Calculated properties

| formula | space group | system | functional | remark | interstitial P–vacancy binding energy without zero-point correction (positive = attractive) [eV] | P–vacancy binding energy (relative to interstitial P, positive for attraction, with r2SCAN ZPE correction) [eV] |
|---|---|---|---|---|---|---|
| tetragonal Ti₂N | P4₂/mnm | P bound to the Ti vacancy, P coordinated by 5 Ti and 1 N, host N displaced from the lattice sites | r2SCAN+rVV10 on rescaled r2SCAN geometries | not checked against measurements; the lowest interstitial has a host atom off its site, which may take a high barrier to reach; in the undisturbed crystal it would dissolve less, bind to vacancies more strongly and perhaps move faster | 1.43 | 1.45 |